DFT results

| Crystal | Symmetry | System | Theory | Remark | Result |
|---|---|---|---|---|---|
| β-Si₃N₄ | - | O at the N position complexed with a N-site vacancy, charge -1, spin 1/2, on the N site with 3 Si at a mean 1.73 Å and the N site with 3 Si at a mean 1.74 Å, about Cs symmetry, nucleus: Si with 3 N at 1.73 to 1.78 Å and 1 Si at 2.33 Å, 2.33 Å from the atom with the most spin, mean of 2 alike | r²SCAN on HSE06 geometries | - | site spin magnetisation (Voronoi-cell integration) 0.034 electrons |
| Si | - | substitutional Au impurity complexed with a substitutional N impurity, charge 0, spin 1, about C3v symmetry, nucleus: Si with 4 Si at 2.34 to 2.36 Å, 3.82 Å from the atom with the most spin, mean of 3 alike | HSE06 | the ground state is unsure | site spin magnetisation (Voronoi-cell integration) 0.006 electrons; s-orbital spin population in the atom's PAW sphere -0.001 electrons; p-orbital spin population in the atom's PAW sphere -0.002 electrons; atomic d spin population ρd (PAW sphere) 0.002 electrons |
| 4H-SiC | - | Fe in an interstitial position, 4H polytype, charge -1, spin 1/2, about C1 symmetry, nucleus: C with 4 Si at 1.79 to 1.98 Å and 1 Fe at 2.00 Å, 2.0 Å from the atom with the most spin | r²SCAN on HSE06 geometries | - | site spin magnetisation (Voronoi-cell integration) 0.027 electrons |
| alpha-quartz SiO₂ | P3₂21 | As at the Si position complexed with B at the Si position, charge -1, spin 1/2, about C1 symmetry, nucleus: Si with 4 O at 1.60 to 1.63 Å, 3.19 Å from the atom with the most spin | r²SCAN on HSE06 geometries | this charge is never the stable one | site spin magnetisation (Voronoi-cell integration) 0.007 electrons |